r2SCAN+rVV10 run on tetragonal BaO2, (001) slab finished: surface energy per unit area = 0.5 J/m²
DFT-r2SCAN run on europium palladium platinum phosphide (EuPd2PtP) (#129) finished: total magnetic moment per atom = 1.3 μB per atom
PBE-D4 run on ATS-type SiO2 with 0 S bridges finished: static dielectric constant ε_s = 3.16, E_b(H2O) = 28.3 kJ/mol, mass density = 1.69 g/cm3
DFT-r2SCAN run on intermetallic LaThCu4 (#191), H(i) finished: binding energy E_b of one inserted H atom = 0.44 eV, partial atomic volume of a single added H atom = 3.3 Å3, ΔM_tot of the cell on adding one H atom = 0.00 μB
DFT-r2SCAN run on rubidium sodium magnesium hydride (RbNaMg2H6) (#123) finished: ε(0) = 20
r2SCAN+rVV10 run on thallium indium chloride (TlInCl6) (#5), (11-1) slab finished: surface energy per unit area = 0.3 J/m²
r2SCAN+rVV10 run on TlSbO2 (#15), (010) slab finished: ionisation potential from a semi-local functional = 4.65 eV, χ (semilocal DFT) = 3.31 eV
DFT-r2SCAN run on lithium copper selenide (LiCuSe) (#129) finished: calculated E_gap = 1.2 eV
DFT-r2SCAN run on La2ZnO3S (#160) finished: mass density = 5.60 g/cm3, formation energy ΔE_cp relative to the most competing phases = 23 meV atom⁻¹, cohesive energy of the solid = 5.89 eV atom⁻¹
DFT-HSE06 run on K2Be3Te4 (C222) finished: calculated E_gap = 2.8 eV
DFT-r2SCAN run on melilite-type Y2Be2SiO7 finished: mass density = 4.42 g/cm3, formation energy ΔE_cp relative to the most competing phases = -18 meV atom⁻¹, cohesive energy of the solid = 6.81 eV atom⁻¹; vs measured: density 4280 kg/m³
PBEsol run on TiN: the TiN(001) surface with 1 Cl, 1 O and 1 Ti added, structure a3fd1b finished: E − E_start = -1.41 eV
DFT-r2SCAN run on lithium copper antimonide (LiCuSb) (#216), (110) slab finished: surface energy per unit area = 0.8 J/m²
vdW-DF3-opt2 run on Pb2Cd(BO3)2 (#148) finished: E_form = -1.8 eV atom⁻¹
DFT-r2SCAN run on calcium yttrium copper silicide (CaY2Cu3Si3) (#156), (0001) slab, another cut of the same face finished: surface energy per unit area = 1.4 J/m²
r2SCAN run on AlIn3As2Sb2/InAs heterostructure with a cation-first interface and −1.2% strain in InAs (remark: positive if it keeps its carrier in the second material) finished: valence band offset = -0.316 eV, conduction band edge offset = 0.489 eV